DFT results

At the HSEsol level, cubic AlVO4 (space group F-43m) shows a calculated max. energy gap near E_F of 4.931 eV and a calculated energy gap between occupied and unoccupied states of 4.931 eV.
According to HSE06+D3(BJ), a thallium substitutional on mercury in trigonal HgAlSCl (space group P3m1) (substituted fraction x = 1/9) has a calculated max. energy gap near E_F of 1.498 eV and a calculated energy gap between occupied and unoccupied states of 0.000 eV.
According to PBEsol0, orthorhombic CdHg3STe3 (space group Amm2) (remark: doubtful) has a calculated max. energy gap near E_F of 0.626 eV and a calculated energy gap between occupied and unoccupied states of 0.626 eV.
At the GGA-PBEsol level, a zinc substitutional on gallium in tetragonal Be2CuGaTe4 (space group I-42m) (substituted fraction x = 1/4) shows a calculated max. energy gap near E_F of 0.701 eV and a calculated energy gap between occupied and unoccupied states of 0.000 eV.